Computed values

Within r2SCAN+rVV10, the band of the Si-H stretch of SiH bonded to three Si (3 modes per cell) at the reacting site before the step Si-H* + Si(nPr)Cl3 → Si-Si(nPr)Cl2* + HCl on Si(100)-(2×1) with the dangling bond of each dimer atom saturated by H (1.2 nm² supercell) is found to have a min. harmonic freq. in the band of 2155 cm^-1 and a harmonic wave number of the uppermost mode in the band of 2159 cm^-1.